First-principles data

Crystal, Symmetry, Functional, C33 [GPa], C44 [GPa], C66 [GPa]
α-germanium(II) telluride, #160, PBE, 34.8, 25.2, 34.8